First-principles data

We ran r2SCAN+rVV10 on the trigonal CaMg2As2(0001)/cubic CsH(100) interface and found that its work of separation is 0.55 J/m2, its shortest distance across the interface is 1.87 Å and its interface dipole (ID) is 2.36 eV.